Calculated properties

Crystal, Space group, Theory, Intraband plasma frequency [eV], RMS Fermi velocity [×10⁵ m/s], ρ_0λ product [×10⁻¹⁶ Ω m²], Plasma frequency along the direction where it is lowest [eV], Maximum plasma frequency [eV], Figure of merit ρλ along the optimal transport axis [×10⁻¹⁶ Ω m²]
Y4Co3Ga16, "P4/mmm, No. 123", DFT-r2SCAN, 2.69, 5.58, 40.2, 1.50, 3.12, 30.7